Calculated properties

compound	symmetry	system	theory	density of states within about 0.4 eV of the Fermi energy [states/eV per atom]
Sc4PdNi2Cu	R-3m	Cu_Sc⁰ center (next to 3 Cu, 4 Ni and 1 Pd), periodic cell with 32 atoms	DFT (PBEsol)	0.674